First-principles data

* 1:2 ordered perovskite Ba3CaTa2O9: PBEsol orientationally averaged electronic relative permittivity εr,∞ 4.624, long-wavelength index of refraction (isotropic average) 2.151, signed birefringence (nε − nω) -0.035
* Si3GeO8 (P1): PBEsol orientationally averaged electronic relative permittivity εr,∞ 2.361, long-wavelength index of refraction (isotropic average) 1.536
* CaAl2SnO6 (R3): HLE16 orientationally averaged electronic relative permittivity εr,∞ 3.445, long-wavelength index of refraction (isotropic average) 1.856, signed birefringence (nε − nω) -0.072
* CsRb3Pd2H8 (P-4): PBEsol orientationally averaged electronic relative permittivity εr,∞ 2.952, long-wavelength index of refraction (isotropic average) 1.718, signed birefringence (nε − nω) 0.026
* MgHfGeO5 (Cmc21): PBEsol orientationally averaged electronic relative permittivity εr,∞ 3.905, long-wavelength index of refraction (isotropic average) 1.976
* K2S2O5 (P21/m): r²SCAN orientationally averaged electronic relative permittivity εr,∞ 2.393, long-wavelength index of refraction (isotropic average) 1.547
* Ca4NPTe (Cmcm): PBEsol (remark: doubtful) orientationally averaged electronic relative permittivity εr,∞ 8.036, long-wavelength index of refraction (isotropic average) 2.835
* MgAl2Se4 (I-42m): EV93 orientationally averaged electronic relative permittivity εr,∞ 4.997, long-wavelength index of refraction (isotropic average) 2.236, signed birefringence (nε − nω) -0.091
* CsRb4F5 (C2/m): r²SCAN orientationally averaged electronic relative permittivity εr,∞ 2.095, long-wavelength index of refraction (isotropic average) 1.447
* K3Ag3Bi2 (R-3m): r²SCAN orientationally averaged electronic relative permittivity εr,∞ 9.052, long-wavelength index of refraction (isotropic average) 3.009
* Mg5Se3Te2 (Imm2): r²SCAN orientationally averaged electronic relative permittivity εr,∞ 4.602, long-wavelength index of refraction (isotropic average) 2.145
* ZnSiPSb (Cc), (001) biaxial strain, ε = +0.75%: r²SCAN (remark: doubtful) orientationally averaged electronic relative permittivity εr,∞ 12.27, long-wavelength index of refraction (isotropic average) 3.503
* HgMg4SSe4 (R3m): PBEsol (remark: doubtful) orientationally averaged electronic relative permittivity εr,∞ 5.955, long-wavelength index of refraction (isotropic average) 2.440
* Rb2NaAsBr2Cl4 (I4/mmm): LDA orientationally averaged electronic relative permittivity εr,∞ 3.482, long-wavelength index of refraction (isotropic average) 1.866, signed birefringence (nε − nω) 0.092
* BaCa2SiO5 (P-42m): LDA orientationally averaged electronic relative permittivity εr,∞ 3.487, long-wavelength index of refraction (isotropic average) 1.867, signed birefringence (nε − nω) 0.001
* BeAl2Te2Se2 (P1): r²SCAN orientationally averaged electronic relative permittivity εr,∞ 6.395, long-wavelength index of refraction (isotropic average) 2.529
* Cs3Au2I (P4/mmm): r²SCAN orientationally averaged electronic relative permittivity εr,∞ 4.157, long-wavelength index of refraction (isotropic average) 2.039, signed birefringence (nε − nω) -0.009
* anatase TiO2 (I41/amd), +1.5% [001]/[100] shear strain: PBEsol orientationally averaged electronic relative permittivity εr,∞ 6.662, long-wavelength index of refraction (isotropic average) 2.581 [measured: unstrained TiO2 (anatase, I41/amd): electronic permittivity 6.25 (at 600 nm), refractive index 2.54 (at 589 nm, mean of principal indices)]
* HgAlSBr (P3m1): r²SCAN orientationally averaged electronic relative permittivity εr,∞ 4.759, long-wavelength index of refraction (isotropic average) 2.182
* Cs2SCl4IBr (I4mm): SOGGA orientationally averaged electronic relative permittivity εr,∞ 4.287, long-wavelength index of refraction (isotropic average) 2.070
* BaVPO6 (P312): PBEsol+U orientationally averaged electronic relative permittivity εr,∞ 4.490, long-wavelength index of refraction (isotropic average) 2.119
* HfZr2SiC4 (P3m1), (11-20) biaxial strain, ε = -1.5%: r²SCAN (remark: doubtful) orientationally averaged electronic relative permittivity εr,∞ 12.53, long-wavelength index of refraction (isotropic average) 3.539
* CaAl2B2O7 (R32), at 8 GPa: LDA orientationally averaged electronic relative permittivity εr,∞ 2.558, long-wavelength index of refraction (isotropic average) 1.599, signed birefringence (nε − nω) -0.078
* CaWO4 (I41/a): PBEsol orientationally averaged electronic relative permittivity εr,∞ 3.962, long-wavelength index of refraction (isotropic average) 1.990, signed birefringence (nε − nω) 0.024 [measured: electronic permittivity 3.5 (single crystal, along c), refractive index 1.918 (scheelite, at 589 nm), size of the birefringence 0.016 (scheelite, at 589 nm, natural)]